First-principles data

When La2SnBr2 (P-3m1) is calculated with vdW-DF-C09, the lowest optical phonon at the zone centre (negative if imaginary) is 72.61 cm⁻¹. When a sheet of ScSbSe3 is calculated with r²SCAN, the lowest optical phonon at the zone centre (negative if imaginary) is 54.19 cm⁻¹. We ran PET-OMat-S (machine-learned potential) on URe$_2$ (Fd$\bar{3}$m) and found that its lowest optical phonon at the zone centre (negative if imaginary) is 25.83 cm⁻¹. We ran rev-vdW-DF2 on Ca2N (R-3m) and found that its lowest optical phonon at the zone centre (negative if imaginary) is 165.8 cm⁻¹. We ran PET-OMat-S (machine-learned potential) on Nb$_2$CoZn (P4/mmm) and found that its lowest optical phonon at the zone centre (negative if imaginary) is 123.7 cm⁻¹. We ran MACE-MPA-0 (machine-learned potential) on CdWN$_2$ (P6$_3$/mmc) (remark: doubtful: it relaxed to a cell whose proportions differ from the given one's by over 8%) and found that its lowest optical phonon at the zone centre (negative if imaginary) is -49.89 cm⁻¹. When Mg2PbH6 (P-31m) is calculated with PET-MAD-S 1.6 (machine-learned potential), the lowest optical phonon at the zone centre (negative if imaginary) is 91.51 cm⁻¹. When CaSnSb$_2$O$_8$ (C2/m) is calculated with SevenNet-l3i5+D3(BJ) (machine-learned potential), the lowest optical phonon at the zone centre (negative if imaginary) is 75.89 cm⁻¹. When Rb$_2$CdSnTe$_4$ (I$\bar{4}$2m) is calculated with GGA-PBEsol, the lowest optical phonon at the zone centre (negative if imaginary) is 36.19 cm⁻¹. When Mo3Co3Ni2 (Pmm2) is calculated with r²SCAN (remark: doubtful), the lowest optical phonon at the zone centre (negative if imaginary) is 114.6 cm⁻¹. We ran MACE-MPA-0 (machine-learned potential) on RuInS$_4$ (P2$_1$/c) and found that its lowest optical phonon at the zone centre (negative if imaginary) is 58.58 cm⁻¹. We ran LDA on Mn$_2$Ir$_4$GaAl (P4/mmm) and found that its lowest optical phonon at the zone centre (negative if imaginary) is 82.83 cm⁻¹. We ran PET-MAD-S 1.6 (machine-learned potential) on Cs$_2$MgSnS$_4$ (I$\bar{4}$2m) and found that its lowest optical phonon at the zone centre (negative if imaginary) is 43.79 cm⁻¹. When PdIn$_3$ (Pmmn) is calculated with PET-OMat-S (machine-learned potential), the lowest optical phonon at the zone centre (negative if imaginary) is -44.08 cm⁻¹. When TiPtCoCu (Pmmm) is calculated with MACE-MPA-0 (machine-learned potential), the lowest optical phonon at the zone centre (negative if imaginary) is 138.1 cm⁻¹. When CIN (Pmmn) (at 1.5 GPa) is calculated with rVV10, the lowest optical phonon at the zone centre (negative if imaginary) is 60.78 cm⁻¹.